First-principles data

- Ti4SiC2 in Cmcm: r²SCAN with the coupling to phonons Sommerfeld constant γ from r2SCAN 9.47 mJ/(mol K²)